| Compound | System | Functional | Remark | Result |
|---|---|---|---|---|
| polar orthorhombic (space group No. 29) HfO₂ co-substituted with La (12.5% of cation sites) and Ti (6.25% of cation sites) plus compensating O-site vacancies (3.12% of O sites) | stress-free, one Hf₂₆La₄Ti₂O₆₂ SQS, monodomain, 1 = long axis, 3 = polarization direction with fluorite as the nonpolar reference | r²SCAN | not checked against measurements; the polar phase is strongly distorted | elastic constant C11 238 GPa; elastic constant C22 347 GPa; elastic constant C33 332 GPa; elastic constant C23 130 GPa; elastic constant C13 71 GPa; elastic constant C12 115 GPa |
| SiH₄ on Si-terminated hexagonal MoSi₂(101̄1) | - | r²SCAN+rVV10//rev-vdW-DF2 | the same calculation in rev-vdW-DF2 missed its lab check | adsorption energy (negative if bound) -0.23 eV |
| gaseous FeI⁻ | quintet, anion of: iron monoiodide | ωB97X-D3(BJ) | - | Hirshfeld charge on the Fe atom -0.49 e; Hirshfeld charge on the I atom -0.51 e; Hirshfeld spin population on the Fe atom 3.89; Hirshfeld spin population on the I atom 0.11 |
| 4H-CSi | carbon vacancies, 4H polytype, C(h) site, q = +2, no phonon-carrier scattering, defect concentration 1×10²⁰ cm⁻³ | r²SCAN + T-matrix and Boltzmann transport | this method missed its lab check on dopants that give free carriers; the defect's scattering is probably a little low; a lower structure may have been missed; this charge state may not be the stable one | mean phonon-defect scattering rate (2 THz) 0.49 ns⁻¹; mean phonon-defect scattering rate (3 THz) 3.1 ns⁻¹; mean phonon-defect scattering rate (4 THz) 17 ns⁻¹; mean phonon-defect scattering rate (6 THz) 350 ns⁻¹; mean phonon-defect scattering rate (8 THz) 110 ns⁻¹; mean phonon-defect scattering rate (12 THz) 98 ns⁻¹ |